Calculated properties

With MACE-MPA-0+D3(BJ) (machine-learned potential), we obtain for SbGaO$_3$ in P4mm an E$_{form}$ of -1.70 eV per atom. With rVV10, we obtain for chromium titanium aluminum carbide in P6$_3$/mmc (remark: doubtful: it includes the strain energy of another functional's geometry) an E$_{form}$ of -0.37 eV per atom.